compound  space group  case  method  remark  isotropic hyperfine coupling constant of ¹⁷⁷Hf [MHz]  dipolar ¹⁷⁷Hf hyperfine coupling constant T (A∥ = a$_{iso}$ + 2T) [MHz]
HfO$_2$ (hafnia)  Pca2$_1$, no. 29  F–La complex (FO–LaHf), charge +1, spin 1/2, on the O site with 3 Hf at a mean 2.10 Å, about C1 symmetry, nucleus: Hf with 7 O at 2.01 to 2.33 Å, 2.09 Å from the atom with the most spin  PBEsol on HSE06 geometries  a lower, rearranged state exists; the electron may be partly the host's own; the isotropic part lacks core polarization  -15.6  -0.80